Task: estimate the r²SCAN result for MgNi2IrO6 (#146) (remark: doubtful).
Answer: max. atomic spin moment m_s 1.370 μB

Q: What does HSE give for the point defect In_{Ag} in Au2Ag (#70) (1 in 8)?
A: The ΔE_sub is -0.63 eV.